C5 Ge1 Si6 (space group Cm, monoclinic) | PBEsol | atomic volume 11.8 A^3/atom